We ran r²SCAN on hexagonal TaSi2N4 in P63/mmc, no. 194 and found that its net magnetization is 0.00 μ_B/atom.